r2SCAN+rVV10 run on trisodium vanadate (Na3VO4) (Pmn21, #31) finished: total magnetic moment per atom = 0.00 Bohr magnetons per atom
r2SCAN+rVV10 run on NaAlSiO4 (P21/c, #14) finished: total magnetic moment per atom = 0.00 Bohr magnetons per atom
r2SCAN+rVV10 run on gallium orthoarsenate (GaAsO4) (C2221, #20) finished: total magnetic moment per atom = 0.00 Bohr magnetons per atom
r2SCAN+rVV10 run on YbMg2Sb2 (P-3m1, #164) finished: total magnetic moment per atom = 0.00 Bohr magnetons per atom